First-principles data

formula  case  method  remark  Arrhenius activation energy of the reaction from the adsorbed state (250 °C) [eV]  log10 of the rate constant of the reaction from the adsorbed state in s⁻¹ (250 °C)  log10 of the reverse rate constant in s⁻¹ (250 °C)  Arrhenius activation energy of desorption of the gaseous product (250 °C) [eV]  log10 of the rate constant of desorption of the gaseous product in s⁻¹ (250 °C)  log10 of the reaction probability per collision (250 °C)
non-crystalline SiO2 with 4.1 surface OH groups per square nanometer  reaction O-H* + Ru(EtCp)2 → O-Ru(EtCp)* + EtCpH (Ru(EtCp)2 = bis(ethylcyclopentadienyl)ruthenium) at a full inhibitor layer of trimethoxy(propyl)silane (bound by Si(nPr)(OMe)3 + H* → SiC5H13O2* + CH4O; 2.8 per nm²), less one molecule per cell,, 1.45 nm² supercell, gas pressure 10 Pa  transition-state theory on optB88-vdW//r²SCAN+rVV10  not checked against measurements; one patch of a glass that a learned potential made; the slab has a lower form; with estimated vibrations  2.19  -10.0  5.2  1.40  4.2  -19.7